DFT results

When rutile VO2 (P42/mnm) is calculated with PBEsol (remark: doubtful: it includes the strain energy of another functional's geometry), the formation energy per atom is -2.44 eV per atom. Measurements on it find a formation enthalpy of -713 kJ/mol (tetragonal). When Li<sub>9</sub>P<sub>2</sub>N (R-3m, No. 166) (under biaxial strain of +3% in the (10-10) plane, other dimensions fixed) is calculated with optB86b-vdW, the harmonic mean of the directional hole effective masses is 0.943 m_0. When a two-dimensional (2D) nanosheet of BiSbTe<sub>3</sub> (biaxial in-plane strain ε = +1.5%) is calculated with PBE, the EA is 4.52 eV. We ran PBE on a sheet of Zr2Se3S and found that its harmonic mean of the directional hole effective masses is 0.181 m_0. We ran Tersoff (force field) on germanium (Ge) and found that its modulus of rigidity (Hill average) is 57.92 GPa, its isotropic Young's modulus in the Voigt–Reuss–Hill (VRH) scheme is 138.5 GPa, its elastic modulus C<sub>11</sub> is 138.3 GPa, its elastic modulus C<sub>12</sub> is 44.65 GPa, its elastic modulus C<sub>44</sub> is 66.79 GPa and its isotropic Poisson ratio (VRH) is 0.196. In the lab, it shows a shear modulus of 53.82 GPa (cubic, 298 K), a Young's modulus of 138 GPa, a C11 of 128.4 GPa (single crystal, 298 K, adiabatic), a C12 of 47.9 GPa (diamond, single crystal), a C44 of 67.1 GPa (single crystal, 298 K) and a Poisson's ratio of 0.28. When NaCrTe<sub>2</sub> (R-3m, No. 166) is calculated with PBE, the theoretical VBM–CBM gap is 0.15 eV. When Be<sub>2</sub>TaVC<sub>2</sub> (P-6m2, No. 187) (in the unit cell of Be<sub>2</sub>TaVB<sub>2</sub>) is calculated with LDA, the DOS within ~0.2 eV of E<sub>F</sub> is 0.483 states/eV per atom. We ran PBE on ZnTlGaO<sub>4</sub> (R3m, No. 160) (+2% uniaxial strain parallel to [11-20]) and found that its E<sub>strained</sub> − E<sub>unstrained</sub> is 1.735 meV atom⁻¹ and its tension-positive uniaxial stress is 2.154 GPa. When Mg3Cu2O4Cl2 (I4/mmm) (at 12 GPa) is calculated with r2SCAN, the mean atomic volume is 11.2 Å³ per atom. We ran PBE on a two-dimensional (2D) nanosheet of molybdenum disulphide (MoS<sub>2</sub>) (biaxial in-plane strain ε = +2.4%) (remark: without LO-TO splitting) and found that its maximum zone-center phonon frequency (no LO-TO splitting) is 446 1/cm. When Mo<sub>6</sub>GaAs (Pm-3, No. 200) (-1% isotropic strain within the (001) plane) is calculated with PBE (remark: doubtful), the DOS within ~0.2 eV of E<sub>F</sub> is 0.459 states/eV per atom. When Pt<sub>2</sub>Al<sub>3</sub> (P-3m1, No. 164) is calculated with TPSS, the mean atomic volume is 16.1 Å³ per atom.